With r2SCAN+rVV10, we obtain for the reaction Ge2H6(g) + H* → GeH3* + GeH4(g) (exchange with a surface group; the two bonds swap partners) at a surface Si atom on H-covered Si(001)-2×1, strained by −3.0% in its plane (2.22 nm² cell) a new Ge-Si bond length in the product of 2.38 Å.